HSE06+rVV10 on r2SCAN+rVV10 geometries run on one Sr adatom on a free-standing one-layer h-BN sheet with a single B vacancy whose 3 rim atoms are O in place of the host atoms, relaxed adsorbed position, 71 atoms per periodic cell of the sheet finished: E_HOMO vs. vacuum level on the side with the atom = -3.10 eV, LUMO energy relative to the vacuum level on the atom's side = -1.81 eV
r2SCAN+rVV10 run on one Re atom on a free-standing 1H-WSe2 monolayer with a top-bottom Se vacancy pair at the closest possible separation, relaxed adsorbed position, 79 atoms per periodic cell of the sheet finished: E_HOMO vs. vacuum level on the side with the atom = -4.51 eV, LUMO energy relative to the vacuum level on the atom's side = -4.00 eV
HSE06+rVV10 on r2SCAN+rVV10 geometries run on lone manganese atom on a free-standing one-layer 1H-WS2 membrane with a small pore of two neighbouring missing S columns, relaxed adsorbed position, 77 atoms per periodic cell of the sheet finished: E_HOMO vs. vacuum level on the side with the atom = -5.57 eV, LUMO energy relative to the vacuum level on the atom's side = -4.47 eV
HSE06+rVV10 on r2SCAN+rVV10 geometries run on Sb/GaSe monolayer with one upper-face Se monovacancy (one Sb atom, no substrate), adatom arriving from the upper side, at its relaxed position, 63-atom periodic layer finished: E_HOMO vs. vacuum level on the side with the atom = -6.14 eV, LUMO energy relative to the vacuum level on the atom's side = -5.16 eV
HSE06+rVV10 on r2SCAN+rVV10 geometries run on one Mg atom on defect-free freestanding single-layer GaS, relaxed adsorbed position, 64 atoms per periodic cell of the sheet finished: E_HOMO vs. vacuum level on the side with the atom = -4.96 eV, LUMO energy relative to the vacuum level on the atom's side = -3.62 eV
HSE06+rVV10 on r2SCAN+rVV10 geometries run on Mg/1T-PtSe2 monolayer with one upper-face Se monovacancy (one Mg atom, no substrate), adatom arriving from the upper side, at its relaxed position, 47-atom periodic layer finished: E_HOMO vs. vacuum level on the side with the atom = -5.58 eV, LUMO energy relative to the vacuum level on the atom's side = -4.61 eV
HSE06+rVV10 on r2SCAN+rVV10 geometries run on single Ag atom on freestanding pristine monolayer 1H-WSe2, relaxed adsorbed position, 81 atoms per periodic cell of the sheet finished: E_HOMO vs. vacuum level on the side with the atom = -4.31 eV, LUMO energy relative to the vacuum level on the atom's side = -3.59 eV
r2SCAN+rVV10 run on single Re atom on S-deficient freestanding monolayer 1T-HfS2, with a closest pair of S atoms removed from the top and bottom surfaces, relaxed adsorbed position, 46 atoms per periodic cell of the sheet (remark: the spin state depends on the k-mesh) finished: E_HOMO vs. vacuum level on the side with the atom = -5.14 eV, LUMO energy relative to the vacuum level on the atom's side = -4.94 eV